| compound | symmetry | case | method | remark | substitution energy [eV] |
|---|---|---|---|---|---|
| LaIn2BiTe4 | P2/m | Sn atom occupying a Bi lattice site, 1 in 4 | DFT-PBEsol | - | -0.23 |
| SrRuIrSi2 | I-4m2 | Mo substituting for Ru, 1 in 5 | r2SCAN+SOC | - | 1.58 |
| SrPt3P | C2/m | La atom occupying a Sr lattice site, 1 in 6 | DFT-PBEsol | - | -1.12 |
| GaAlP2 | C2 | Pb atom occupying an Al lattice site (site 2 of 3), 1 in 9 | DFT-r2SCAN | - | 2.86 |
| ScZr4 | C2/m | Nb substituting for Zr, 1 in 24 | MACE-MPA-0 (machine-learned potential) | - | 0.41 |
| MnFePtNi5 | Pmmm | Re atom occupying a Mn lattice site, 1 in 4 | DFT-PBEsol | - | 0.79 |
| CrPd9Ag2 | P4/mmm | Mo atom occupying a Cr lattice site, 1 in 4 | BEEF-vdW | not the ground state; doubtful: it includes the strain energy of another functional's geometry | -0.36 |
| Y6Se2S3 | C2/m | Hf substituting for Y (next to 6 S), 1 in 18 | r2SCAN+SOC | doubtful: it includes the strain energy of another functional's geometry | 2.31 |